Computed values

According to r2SCAN+D3(BJ)-ATM+SOC, a neutral native Ba interstitial in Ba₂Au [I4/mmm] (27-atom supercell) has a DOS near E_F (about ±0.4 eV) of 0.898 states/eV per atom.
According to SCAN+rVV10, a neutral native S interstitial in W₂VReS₈ [Pmm2] (24-atom supercell) (remark: doubtful: the cells may differ in a second way, such as a distortion that only some of them made, so their differences needn't come from the stated change) has a theoretical gap between the highest occupied and lowest unoccupied levels of 0.110 eV.
At the DFT (r2SCAN) level, Fe3C [P6322] shows a lattice parameter a of 4.665 Å and a length of lattice vector c of 4.320 Å. Measurements on it find a = 4.77, c = 4.35 Å (ε).
At the DFT (r2SCAN) level, MnPd₃Al₄ [P4/mmm] (remark: doubtful; without LO-TO splitting) shows a top zone-centre optical mode of 321 cm-1.
At the hybrid DFT (HSE06) level, a (110) slab of Y₂ZrAs₃ [I4/mmm] (thickness t = 8.4 Å) shows a theoretical energy band gap of 0.00 eV.
According to rev-vdW-DF2, the (110) surface of Sr2MgZn [P4/mmm] (11.0 Å film) (remark: doubtful: it includes the strain energy of another functional's geometry) has a surface energy σ of 0.59 J/m^2.
According to optPBE-vdW, a film with its surfaces parallel to the (110) planes of Ta₃Cr (thickness of about 9 Å, with substitution of the outermost Cr by Mo) has an E_vac − E_F of 4.83 eV.
At the MACE-MPA-0 (machine-learned potential) level, Ca₄Mg₂CoRh₃ [C2] shows an incompressibility of 53 GPa.
At the r2SCAN+D3(BJ)-ATM level, a Br atom occupying a S lattice site in a sheet of Mo₂SSe₂Te (16.7% Br-doped) (remark: doubtful: the cells may be in different spin or electronic states, so their differences needn't come from the stated change) shows a theoretical largest E_g near the Fermi energy of 1.338 eV and a theoretical gap between the highest occupied and lowest unoccupied levels of 0.000 eV.
According to DFT (r2SCAN), the (010) surface of MgCdTe2 [C2/m] (4.2 Å film) has a theoretical direct gap E_g,dir of 1.524 eV.
According to MVS, CaMgLa₂ [P4/mmm] has a DOS near E_F (about ±0.2 eV) of 0.779 states/eV per atom and a mean Fermi speed of 2.653 10⁵ m/s.
At the DFT (r2SCAN) level, La₂Pt₂Si₃Ge [Amm2] shows an incompressibility of 119 GPa.
At the DFT (LDA) level, a (100) slab of Al₃B₂As₅ [I4̄m2] (thickness t = 7.4 Å) shows an ionization potential of 4.86 eV.
According to DFT-PBEsol, a Cu atom occupying a Ni lattice site in D019 Ni₃In (1 out of 18) has a lattice parameter a of 5.273 Å, a length of lattice vector c of 4.173 Å, a mean distance between the dopant and its 12 nearest neighbours of 2.609 Å and a relative change in mean atomic volume of 0.319 %.
According to SCAN+rVV10, Ti₇AgC₈ [P4/mmm] (large pair separation) (remark: doubtful: it includes the strain energy of another functional's geometry) has a binding energy E_b of the defect pair (negative for attraction) of -0.304 eV.
According to HSE06+D3(BJ), Na₂PtI₆ [R3̄] has a theoretical direct gap E_g,dir of 1.974 eV.
According to SevenNet-l3i5 (machine-learned potential), HfTi2C2N [I4mm] has an elastic constant C44 of 150.7 GPa, a ν_VRH of 0.222, an isotropic aggregate V_P of 7.582 km s⁻¹, a polycrystalline transverse sound velocity of 4.532 km s⁻¹ and an elastic-constant Debye temperature T_D of 672.2 K.
According to PET-MAD-S 1.6 (machine-learned potential), Y3ScAg2 [P4/mmm] has an elastic constant C44 of 37.06 GPa, a ν_VRH of 0.294, an isotropic aggregate V_P of 3.966 km s⁻¹, a polycrystalline transverse sound velocity of 2.142 km s⁻¹ and an elastic-constant Debye temperature T_D of 241.2 K.
According to LAK, ordered PbSe₀.₃₇₅Te₀.₆₂₅ [P2/m] has a hole eff. mass (directional harmonic avg.) of 0.164 m_e and an optical transition energy (median) of 2.575 eV.
At the HSE03 level, a (110) slab of Ag₂PbBr₄ [C2/m] (thickness t = 12.7 Å) (remark: doubtful: it includes the strain energy of another functional's geometry) shows a surface energy σ of 0.12 J/m^2.
At the DFT (r2SCAN) level, a film with its surfaces parallel to the (001) planes of Pt₂Cu (thickness of about 11 Å, with substitution of the outermost Pt by Ni) shows a net magnetization of 0.30 Bohr magnetons per atom.
At the DFT (r2SCAN) level, an In atom occupying a Sn lattice site (site 2 of 2) in CuGaSn₂O₆ [R3] (1 out of 8) shows a lattice parameter a of 5.308 Å, a length of lattice vector c of 13.88 Å, a mean distance between the dopant and its 6 nearest neighbours of 2.176 Å and a relative change in mean atomic volume of -0.051 %.
At the PET-OMat-S (machine-learned potential) level, Zr₂NiAsP [P6₃/mmc] shows a G_H of 73.83 GPa, a Hill Young's modulus E_H of 189.5 GPa, an elastic constant C11 of 255.3 GPa, an elastic constant C12 of 112.1 GPa, an elastic constant C13 of 100.0 GPa and an elastic constant C33 of 193.5 GPa.
According to r2SCAN+D3(BJ), a N atom occupying an O lattice site (next to 1 Ge and 2 Zr) in Zr₂TiGeO₈ [Cmmm] (1 out of 32) (remark: doubtful: it includes the strain energy of another functional's geometry) has a substitution energy E_sub of 5.02 eV.
At the BEEF-vdW level, a (100) slab of WPtCu [P4/nmm] (thickness t = 5.5 Å) shows an E_vac − E_F of 4.88 eV.
At the r2SCAN+SOC level, a Li atom occupying a Mg lattice site in BaMg₂Si₂ [I4/mmm] (1 out of 10) shows a substitution energy E_sub of -0.08 eV.
At the DFT (r2SCAN) level, an In atom occupying a Pd lattice site in BaPdRhGe₂ [I4̄m2] (1 out of 5) shows a lattice parameter a of 4.297 Å, a length of lattice vector c of 12.05 Å, a mean distance between the dopant and its 4 nearest neighbours of 2.630 Å and a relative change in mean atomic volume of 0.977 %.
According to DFT-PBEsol, a (0001) slab of Mg₄NiCu₂ [R3̄m] (thickness t = 21.0 Å) has a DOS near E_F (about ±0.2 eV) of 0.438 states/eV per atom.
According to hybrid DFT (HSE06), a neutral vacancy on the Sn sublattice (next to 6 S) in a sheet of TaSn₃S₆Se₂ (36-atom cell, μ_i = μ_i(pure element)) (remark: doubtful: it includes the strain energy of another functional's geometry) has a defect formation enthalpy ΔH_f of 3.20 eV.
According to BEEF-vdW, a (101) slab of Y₂ScTe₂ [P4/mbm] (thickness t = 12.4 Å) has a theoretical energy band gap of 0.00 eV.
At the rev-vdW-DF2 level, TiTa₄Nb₅ [P4/mmm] (remark: doubtful: it includes the strain energy of another functional's geometry) shows a ΔE_f of 0.02 eV per atom.
At the hybrid DFT (HSE06) level, the (0001) surface of Mg8Ag6Sn [R-3] (11.2 Å film) (remark: doubtful: it includes the strain energy of another functional's geometry) shows a surface energy σ of 0.77 J/m^2.